First-principles data

| Crystal | Functional | Remark | Distance to the nearest Mo atom (at its lowest site) [Å] | Height above the clean surface's outermost atom (at its lowest site) [Å] | Bader charge (at its lowest site) [e] | Magnitude of its Hirshfeld spin moment (at its lowest site) [μB] |
|---|---|---|---|---|---|---|
| single tungsten adatom on the (110) surface of molybdenum whose outermost layer is 25 at.% tungsten | r2SCAN+rVV10 | the added element's arrangement is assumed | 2.41 | 1.81 | -0.21 | 0.00 |